| compound | space group | system | theory | remark | result | measured |
|---|---|---|---|---|---|---|
| Ca24Hf3NbO32 | P4/mmm | - | r2SCAN meta-GGA | - | V/N 14.4 Å3/atom | - |
| SrSeO4 | P2_1/c | - | r2SCAN meta-GGA | - | mass density 4.37 g/cm³; formation energy ΔEcp relative to the most competing phases -137 meV atom⁻¹; E_coh per atom 4.45 eV atom⁻¹ | density 4.23 g/cm³ (monoclinic) |
| Ni3Sn4 | C2/m | - | r2SCAN meta-GGA | - | mass density 8.71 g/cm³; formation energy ΔEcp relative to the most competing phases 7 meV atom⁻¹; E_coh per atom 4.03 eV atom⁻¹; N(EF) 0.39 per eV per atom | density 8.65 g/cm³ (298 K) |
| SrTbF5 | P21/c | - | HSE06 hybrid DFT | 4f levels left out | calculated minimum direct energy gap 9.20 eV; bandgap calculated with spin–orbit coupling (SOC) 9.15 eV | - |
| Hf2TaC3 | Pnma | Ga_i | r2SCAN meta-GGA | - | change in total cell magnetisation on addition of one gallium atom 0.00 Bohr magnetons | - |
| BaInSb | P3m1 | - | r²SCAN+rVV10 | - | V/N 35.8 Å3/atom | - |
| Y4C5 | Pbam | H at infinite dilution | r2SCAN meta-GGA | - | solution energy of H on the C site 0.11 eV; heat of solution of hydrogen on the carbon sublattice at the solubility limit 1.21 eV; misfit volume of substitutional hydrogen on the carbon sublattice -3.7 Å^3 | - |
| ScPd2In4 | P4/mmm | - | r2SCAN meta-GGA | - | formation enthalpy -0.58 eV atom⁻¹ | - |
| Ti3Sn | Pm-3m | - | r²SCAN+rVV10 | - | highest magnetic moment on any atom 1.05 Bohr magnetons; magnetization 0.63 T; absolute spin polarisation at the Fermi level 53 %; energy by which FM order is favored over the best competing order 12 meV per magnetic atom | - |
| BaYZn3GaO7 | P6_3mc | - | r2SCAN meta-GGA | - | V/N 13.8 Å3/atom | - |
| Hf2CAs | P6_3/mmc | - | DFT (PBEsol) | - | V/N 15.4 Å3/atom | - |
| K2GeAs2 | Ibam | - | r2SCAN meta-GGA | - | compression modulus 23 GPa | - |